Calculated properties

At the r2SCAN meta-GGA level, ErVB4 [Pbam] shows a real dielectric function ε$_1$(633 nm) of 5.6 and an imaginary part of the dielectric function at 633 nm of 18.
At the r2SCAN meta-GGA level, CaIrAs [P213] shows a real dielectric function ε$_1$(633 nm) of 10 and an imaginary part of the dielectric function at 633 nm of 17.
At the r2SCAN meta-GGA level, Sr$_2$PtCu$_2$ [#71] shows a real dielectric function ε$_1$(633 nm) of -2.0 and an imaginary part of the dielectric function at 633 nm of 8.9.
According to r2SCAN meta-GGA, Mn$_2$Al [#139] has a real dielectric function ε$_1$(633 nm) of 2.4 and an imaginary part of the dielectric function at 633 nm of 18.